Calculated properties

formula  symmetry  theory  energy of formation [eV/atom]
LaRuSn3  Pm-3n  DFT (r2SCAN)  -0.6
SnTa(PO4)3  R3c  DFT (r2SCAN)  -2.5
Na4Rh3TcS8  R-3m  DFT (r2SCAN)  -0.9
C12H16BN6NaS3  P-1  r²SCAN+rVV10  -0.2